DFT results

* MnFeRh$_2$(100) surface (space group Fm$\bar{3}$m, cubic): r2SCAN meta-GGA surface energy 2.40 J/m²
* tellurium (Te) (space group R$\bar{3}$m, rhombohedral): r2SCAN+D4 energy of formation 0.07 eV per atom [experimental value: Te (amorphous): formation enthalpy = 2.7 kcal/mol (298 K)]
* Sr$_2$ThIr$_8$PbGe$_6$Si$_2$ (space group P4mm, tetragonal): r2SCAN meta-GGA elongation of the equilibrium shape 1, flatness of the equilibrium shape 3.85, share of the equilibrium shape on its main form of face 66 %, mean surface energy of the equilibrium shape 0.69 J/m², formation energy of a 5 nm particle -0.512 eV per atom, sphericity of the equilibrium shape 0.69
* GeSi (space group R-3m): r2SCAN meta-GGA energy of formation 0.01 eV per atom
* LiSb$_2$Te$_2$ (space group Cm, monoclinic): r2SCAN+rVV10 bulk modulus 26 GPa
* CrZr31O15N33 (space group P1): r2SCAN meta-GGA energy of formation -2.29 eV per atom
* LiCrSi$_2$O$_6$ pyroxene (space group P2$_1$/c, monoclinic): r2SCAN+U density 3.47 g/cm³, energy above competing phases -10 meV/atom
* MgBeSe2 (space group I-42d): r2SCAN+rVV10 density 3.76 g/cm³, energy above competing phases 53 meV/atom, cohesive energy 3.93 eV/atom
* Ta2ReN (space group R-3m), (10-14) surface: r2SCAN meta-GGA work function 4.19 eV
* CsLi$_{11}$Nb$_{12}$O$_{24}$ (space group P$\bar{3}$, trigonal): r2SCAN meta-GGA energy of formation -2.55 eV per atom
* Gd$_2$Y$_3$Sc$_{27}$O$_{48}$ (space group R$\bar{3}$, rhombohedral): r2SCAN meta-GGA shear modulus 81 GPa, Young's modulus 211 GPa
* RbZnP(11$\bar{2}$3) surface (space group P6$_3$/mmc, hexagonal): r2SCAN meta-GGA surface energy 0.44 J/m²
* Ca$_8$Hf$_3$GeO$_{16}$ (space group P2$_1$/m, monoclinic): r2SCAN meta-GGA net moment 0.00 μB per atom
* HfV$_5$O$_{14}$ (space group Pca2$_1$, orthorhombic): r2SCAN+U energy of formation -2.58 eV per atom
* NaNbTe2 (space group P63/mmc, No. 194): r2SCAN+rVV10 energy of formation -0.77 eV per atom
* TlP (space group F-43m): r2SCAN meta-GGA net moment 0.00 μB per atom